First-principles data

F-43m Li2AgSb(110) on Pm-3m KZnF3(110) by r2SCAN+rVV10 -> work of separation W_sep 1.07 J/m^2, minimum distance across the interface d_min 1.77 angstrom, interfacial dipole shift 0.35 eV
Fm-3m Cu(100) on Fm-3m MgSe(100) by r2SCAN+rVV10 (remark: this method failed a lab check: work of separation) -> work of separation W_sep 1.03 J/m^2